Simulation summary

Ir<sub>5</sub>Ru<sub>7</sub> in P3m1 was studied in hybrid DFT (HSE06), where its mean density of states in a window of roughly ±0.4 eV centred on E<sub>F</sub> equals 0.682 states/eV per atom.